LDA run on ZnCu₂ [Fd-3m] finished: density of states within about 0.2 eV of the Fermi level = 0.359 states/eV per atom
r2SCAN run on BaRhSnGe2 [I4mm], on the lattice of BaNiSnGe2 finished: density of states within about 0.2 eV of the Fermi level = 0.337 states/eV per atom, Drude plasma energy (mean over directions) = 4.186 eV, Drude plasma energy (in the basal plane) = 4.055 eV, Drude plasma energy (along c) = 4.437 eV, resistivity times mean free path, ρλ (mean over directions) = 19.53 10⁻¹⁶ Ω m², resistivity times mean free path, ρλ (in the basal plane) = 21.12 10⁻¹⁶ Ω m²
PBEsol+U run on WNbO₄ [Imm2] finished: density of states within about 0.2 eV of the Fermi level = 0.360 states/eV per atom
HSE06 run on LaCu₂B₂C [I4/mmm] finished: density of states within about 0.2 eV of the Fermi level = 0.222 states/eV per atom